First-principles data

compound; case; theory; remark; highest occupied level of the slab (after the step, with any gaseous product gone, relative to vacuum) [eV]; lowest unoccupied level of the slab (after the step, with any gaseous product gone, relative to vacuum) [eV]
Cl/Si(100)-(2×1) with Cl-Si-Si-Cl dimers; "etch step (*Si)SiCl3 + H2O(g) → *SiH + SiCl3(OH)(g) (H2O breaking the last Si-Si back bond; once the site has reacted with 2 Cl2), simulation box with 1.18 nm² in-plane area"; r2SCAN+rVV10; "includes the strain of a crowded layer; its k-points omit Γ, so the gap may be too wide; may include the relief of strain in an etched pit"; -6.24; -4.56